Simulation summary

At the PBEsol on r²SCAN geometries level, silicon vacancy (V_Si) diffusion in WSi2 (space group I4/mmm) (self-diffusion, element-rich limits from the pure elements or the onset of spontaneous vacancy formation, other compounds neglected) (remark: the same calculation in r2SCAN missed its lab check; may not be converged with the cell's size; diffusion in real samples may be far faster) shows a diffusion activation energy at the equilibrium vacancy concentration under W-rich conditions of 2.31 eV and a diffusion activation energy at the equilibrium vacancy concentration under Si-rich conditions of 2.98 eV.

According to HSE06 on r²SCAN geometries, N_Te at the (111) intrinsic stacking fault in ZnTe (space group F-43m) (q = -1) (remark: not checked against measurements) has a dopant segregation energy at the site closest to the fault plane, taken from the side of the polar fault with the lower dopant energy, negative values meaning segregation is favored of 0.053 eV and a minimum segregation energy over sites near the planar fault, for the side of the polar fault on which the defect has the lower energy, negative if bound to the fault of 0.031 eV.

At the transition-state theory on HSE06-D3(BJ)//r²SCAN+rVV10 level, isopropoxodimethylaluminium adsorbed on a full inhibitor layer of bis(dimethylamino)dimethylsilane (bound by SiMe2(NMe2)2 + H* → SiC4H12N* + C2H7N; 1.8 per nm²) on non-crystalline Al2O3 with 7.2 surface OH groups per square nanometer (1.11 nm² surface unit cell, gas-phase pressure of 10 Pa) (remark: not checked against measurements; one patch of a glass that a learned potential made; the slab has a lower form; with estimated vibrations) shows a lg θ_eq for molecular adsorption at 250 °C, with no reactions considered of 0.0.

At the PBEsol on r²SCAN+rVV10 geometries level, a short-circuited Rh(111)/Hf0.5Zr0.5O2(111)/Rh(111) capacitor with the film in the ferroelectric Pca2_1 phase (6 cation planes thick, ordered alloy, fcc Rh strained to fit the film, abrupt single-domain model, polarization counted from cubic fluorite, polarized from bottom to top, with one O vacancy just under cation plane 2 from the bottom (by its place in the cubic fluorite), on a site that is fourfold in the bulk, one per 45 Å², neutral cell) (remark: not checked against measurements; the defect is spread over several sites) shows a defect formation energy of the vacancy (chemical potential from O2 at 0 K, no correction applied) of 4.44 eV.

According to optB88-vdW//rev-vdW-DF2, the elementary step RuH(PF2)(PF3)* + * → Ru(PF2)(PF3)* + H* on Ru(0001) (remark: this method puts whole depositions too far uphill) has a reaction energy relative to isolated adsorbed species, without coadsorbate interactions of -0.15 eV.

According to r²SCAN, an O atom (bonded to 4 In; 3.98 Å from the defect) at an O vacancy (charge +2; the missing O was bonded to 3 In; nearest metals In at 2.3 Å, In at 2.4 Å, In at 2.5 Å, In at 2.8 Å and Ga at 3.7 Å) in In-Ga-O in the amorphous phase (In:Ga at. ratio 3:1) (remark: not checked against measurements; a learned potential made the glass; without the cell's charged background, about 0.2 eV higher per unit of positive charge; with the core hole its sign may differ) has an O 1s binding energy shift without final-state effects, relative to the O average in the defect-free film of 0.16 eV and a ΔE_B(O 1s, initial state) with respect to the same site in the defect-free cell of 0.57 eV.

According to r²SCAN+rVV10, Hf0.5Zr0.5O2:C (12.5 cat%) in the monoclinic P21/c phase (no applied stress, one SQS realization with cell contents Hf14Zr14C4O64) has a mean strain-clamped static permittivity, electronic plus ionic of 15.7, a minimum principal static dielectric constant (clamped, constant strain) of 14.6, an intermediate principal static dielectric constant at constant strain of 15.6 and a maximum principal value of the clamped static dielectric tensor (constant strain) of 16.9.

At the r²SCAN-D4//ωB97X-D3(BJ) level, TiBr2⁻ formation by electron attachment to gas-phase TiBr3 with loss of a neutral bromine atom (remark: not checked against measurements; a ground state's spin is unsure) shows a thermodynamic threshold energy at 0 K of 2.48 eV.

According to r²SCAN, As_Te at the (111) CTB in CdTe (space group F-43m) (rotation-type twin, total supercell charge -1) (remark: not checked against measurements) has a dopant segregation energy at the site closest to the fault plane, taken from the side of the polar fault with the lower dopant energy, negative values meaning segregation is favored of 0.017 eV and a minimum segregation energy over sites near the planar fault, for the side of the polar fault on which the defect has the lower energy, negative if bound to the fault of 0.008 eV.

According to ωB97X-D3(BJ), the gas-phase oxygen transfer Ru(dmbd)(CO)2 + N2O → RuO(dmbd)(CO)2 + N2 (dmbd: 2,3-dimethylbutadiene) has a reaction entropy ΔS_r (298 K, 1 bar) of 5.0 J/(mol K) and a zero-point energy correction to the reaction enthalpy of -7.4 kJ mol⁻¹.

At the r²SCAN+rVV10 level, the reaction GeH4(g) → GeH3* + H* (dissociative adsorption) at the two atoms of one dimer (bare Ge and bare Ge) on clean Ge0.875Sn0.125(001)-(2×1) strained to Ge (−1.9%) (2.56 nm² supercell) (remark: one random arrangement of the alloy) shows a ZPE contribution to the surface reaction barrier E_a, referenced to the adsorbed reactant of -0.05 eV, a ZPE correction to the apparent activation barrier, measured from the separated reactants of -0.03 eV, a zero-point energy correction to the adsorption energy before reaction of 0.02 eV and a ΔE_ZPE of the product state, referenced to the separated reactants of 0.03 eV.

At the CCSD(T)//ωB97X-D3(BJ) level, gaseous CrCp (name: (cyclopentadienyl)chromium) shows a vertical ionisation energy (VIE) of 6.42 eV and an adiabatic ionization energy of 6.22 eV.

At the rev-vdW-DF2//r²SCAN+rVV10 level, the reaction O-H* + SiPh(OMe)3 → O-SiPh(OMe)2* + MeOH (SiPh(OMe)3 = trimethoxy(phenyl)silane) on non-crystalline HfO2 with 6.7 surface OH groups per square nanometer (surface cell area 1.19 nm²) (remark: not checked against measurements; one patch of a glass that a learned potential made) shows a ΔE, separated reactants → adsorbed products of -1.06 eV, a reaction energy to the fully separated products, referenced to the separated reactants of -0.49 eV and an energy cost of desorbing the volatile by-product of 0.57 eV.

According to r²SCAN+rVV10, the band of the Ge-H stretch of GeH bonded to three Ge (4 modes per cell) at the reacting site after the step Ge-H* + Hf(NEtMe)4 → Ge-Hf(NEtMe)3* + HNEtMe on H-terminated Ge(100)-(2×1) (one H per dimer atom) (1.3 nm² surface cell) (remark: the product may have lower forms) has a harmonic vibrational frequency of the band's lowest mode of 2022 1/cm and a highest harmonic normal-mode frequency within the band of 2054 1/cm.

According to a collision-limit estimate on ωB97M(2)//PBE0-D3(BJ), the gas-phase reaction Hf(OMe)3(OEt) → Hf(OMe)3 + OEt (remark: not checked against measurements) has a log10 k_∞ (s⁻¹), upper bound, 200 °C of -32.7, a log10 k_∞ (s⁻¹), upper bound, 300 °C of -23.2 and a log10 k_∞ (s⁻¹), upper bound, 400 °C of -16.5.

At the PBEsol ΔSCF on r²SCAN+rVV10 geometries level, a Cl atom (in Cl3H2NTa; bonded to Ta; one of 3 alike) of the adsorbed product of the step N-TaCl4* + NH3 → N-TaCl3(NH2)* + HCl (earlier: TaCl5 binds at N-H and loses Cl as HCl) on β-Si3N4(0001) (6.0 NH2/nm², 6.0 NH/nm²) (0.67 nm⁻² coverage) (remark: its lab check passed, but had no case like this; the product may have lower forms) shows a binding energy E_b of the chlorine 2p3/2 level with respect to the vacuum level of the surface without adsorbates (calibrated to one measured line) of 202.51 eV.

At the PBEsol ΔSCF on r²SCAN geometries level, the complex formed by a nitrogen interstitial and aluminum on the gallium site in wurtzite GaN (charge -1, atom: N with 1 N at 1.49 Å, 2 Ga at 1.80 to 2.12 Å and 1 Al at 1.85 Å, part of the defect) (remark: such values missed their lab check) shows a N 1s core-level binding energy shift from the defect-free crystal of -1.04 eV.

According to r²SCAN, an O atom (bonded to 3 Ga; 3.87 Å from the defect) (the lower in coupling of 2 such) at an O vacancy holding two H (charge +2; as one H on metal and a hydroxyl; the missing O was bonded to 3 Ga; nearest metals Ga at 1.8 Å, Ga at 1.9 Å, Ga at 2.2 Å, Ga at 3.4 Å and Ga at 3.7 Å) in Ga-Zn-O in the amorphous phase (Ga:Zn at. ratio 5:1) (remark: such values missed their lab check; a learned potential made the glass) has a ¹⁷O quadrupolar coupling constant C_Q of 5.36 MHz and a quadrupolar asymmetry parameter η_Q of 0.38.

At the r²SCAN level, an O vacancy in amorphous In-Ga oxide (In:Ga = 1:2) (mean over O sites bonded to 1 In + 2 Ga) (remark: a learned potential made the glass; not checked against measurements) shows a ΔE relative to the O-site average, q = +2 of 0.06 eV.

According to r²SCAN, a Zn atom (bonded to 3 O and 1 H; to 4 O without the defect; 1.84 Å from the defect) (the lower in coupling of 2 such) at an O vacancy holding one H (charge +1; as H on metal; the missing O was bonded to 1 Ga and 3 Zn; nearest metals Zn at 1.7 Å, Zn at 1.9 Å, Zn at 2.2 Å, Ga at 2.9 Å and Zn at 2.9 Å) in amorphous indium gallium zinc oxide with an atomic ratio of In:Ga:Zn = 1:3:6 (remark: such values missed their lab check; a learned potential made the glass) has a ⁶⁷Zn C_Q of -21.0 MHz and a quadrupolar asymmetry parameter η_Q of 0.82.

At the rev-vdW-DF2 level, Br incorporated at one Si lattice site in the surface plane of CoSi(100) with mixed Co–Si termination (optimized geometry has Br off its nominal site) (remark: this method missed its lab check on pure metals; the clean slab may be magnetic) shows a Br-for-Si substitutional energy with μ(Br) = E(HBr, gas) − ½E(H2, gas) and μ(Si) = E(solid Si) per atom of 0.02 eV.

At the rev-vdW-DF2 level, adsorbed C atom on I-precovered Rh(111), I precoverage 4.0 × 10¹⁴ cm⁻² (supercell area of 1.01 nm²) shows a d(C_ads–Rh_surf), shortest of 1.86 Å.

According to B2GP-PLYP-D3(BJ)//ωB97X-D3(BJ), the gas-phase ion-pair formation e⁻ + CF3CH=CHF → CF3⁻ + CHF=CH⁺ (rearranged) + e⁻ (parent molecule: (E)-1,3,3,3-tetrafluoropropene) (remark: not checked against measurements) has a thermodynamic threshold energy at 0 K of 11.69 eV.

According to r²SCAN ΔSCF on r²SCAN+rVV10 geometries, a C atom (in C8H20HfO4; bonded to 3 H and C; C-C 1.51 Å) of reacted Hf(OEt)4 (split into C6H15HfO3 (on O) and C2H5O (on Si)) on non-crystalline SiO2 carrying 4.1 OH per nm² of surface (0.34 nm⁻² coverage) (remark: not checked against measurements; one small patch, and a learned potential made the glass; the surface is metastable, as it has a lower form; other products may be lower) has a core-level C 1s binding-energy shift (relative to C bonded to 3 H and C in gaseous Hf(OEt)4) of 0.41 eV, an initial-state part of the C 1s shift (relative to C bonded to 3 H and C in gaseous Hf(OEt)4) of 1.05 eV and a final-state (screening) part of the C 1s shift (relative to C bonded to 3 H and C in gaseous Hf(OEt)4) of -0.64 eV.

According to ωB97M-V//ωB97X-D3(BJ), gaseous GeH3(OSiMe3) (name: (trimethylsiloxy)germane) (remark: the ion is at best metastable) has a Ge 4p character of the added electron's orbital in the geometry-optimised anion of 47 %, a Ge 4s character of the added electron's orbital in the geometry-optimised anion of 16 %, a H 1s character of the added electron's orbital in the geometry-optimised anion of 16 %, an O 2p character of the added electron's orbital in the geometry-optimised anion of 15 %, a portion of the geometry-optimised anion's extra-electron orbital falling outside the shells occupied in the free atoms of 4 % and a r_rms (added-electron orbital, anion at its optimized geometry) of 2.1 Å.

According to DD-PBE0, self-trapped holes (a peroxide at charge +2) in amorphous In-Ga-Zn oxide (In:Ga:Zn = 2:1:1) (on atoms within a few Å of an O site at the top of the valence band, originally bonded to Zn at 1.92 Å, Zn at 1.98 Å, Zn at 2.09 Å, In at 2.13 Å) (remark: a learned potential made the glass; not checked against measurements, and a related check on crystals missed; one site in one model) has a (2+/0) charge transition level below the CBM of 1.89 eV and a (2+/0) charge transition level above the VBM of 1.43 eV.

According to ωB97M-V//ωB97X-D3(BJ), gaseous Al(O)Me (name: methyloxoaluminium) has an O 2p weight in the hole orbital created by vertical ionization of 86 %, an Al 3p weight in the hole orbital created by vertical ionization of 11 % and a root-mean-square radius of the orbital emptied on vertical ionisation of 1.1 Å.

According to optB86b-vdW, a bilayer of α-In2Se3-type Ga2S3 (fourfold side down) midway between AbBcA BcCaB and AbBcA CaAbC stacking (sites lettered from the bottom, anions in capitals) (remark: not checked against measurements) has an electrostatic potential step Δφ across the slab (vacuum above minus below) of -2792.6 mV.

At the B2GP-PLYP-D3(BJ)//ωB97X-D3(BJ) level, the gas-phase ion-pair formation e⁻ + Hf(NEt2)3 → Hf(NEt2)2⁺ (rearranged) + NEt2⁻ + e⁻ (remark: not checked against measurements) shows a thermodynamic threshold energy at 0 K of 8.43 eV.

At the HSE06 on r²SCAN geometries level, β-Ga2O3 (C2/m) with 4.17% Nb occupancy of the Ga sublattice (N_Nb = 1.6×10²¹ cm⁻³) (ordered neutral dopants, site CN = 6 (O neighbors), undoped-host lattice (r2SCAN), site sym. m, w/o SOC) (remark: not checked against measurements) shows a calculated undoped host band gap of 4.149 eV.

According to LAK on r²SCAN geometries, an In atom (neighbours O at 2.05, 2.08, 2.14 and 2.28 Å; nearest metal Ga at 2.87 Å; 5.02 Å from the defect) at an O vacancy holding one H (charge 0; as H on metal; the missing O was bonded to 2 Ga and 1 Zn; nearest metals Ga at 1.9 Å, Zn at 1.9 Å, Ga at 2.5 Å, Ga at 3.2 Å and In at 3.4 Å) in amorphous indium gallium zinc oxide with an atomic ratio of In:Ga:Zn = 1:3:2 (remark: not checked against measurements; a learned potential made the glass; the isotropic part lacks core polarization; this form is never the stable one in HSE06) has an isotropic hyperfine constant A_iso of ¹¹⁵In of 1957 MHz, a ¹¹⁵In A-tensor principal value (smallest by absolute value) of 1898 MHz, a ¹¹⁵In A-tensor principal value (middle by absolute value) of 1904 MHz and a largest-magnitude eigenvalue of the In-115 hyperfine matrix of 2068 MHz.

At the DFT-LDA level, AlN with 18.8% cation-site Hf doping compensated by 6.25% cation-site vacancies in the layered-hexagonal (h-BN-type) phase, layers held planar (no applied stress, one SQS realization with cell contents Al36Hf9N48) (remark: not checked against measurements) shows a lattice parameter a of 3.362 Å and a c-axis lattice constant of 4.230 Å.